Ba₉As₂Se₆ in Cmcm, #63 by r2SCANh -> cell volume per atom 38.2 Å³/atom
Rb₃Ac₂AuS₄ in P2₁/m, #11 by r²SCAN -> cell volume per atom 34.6 Å³/atom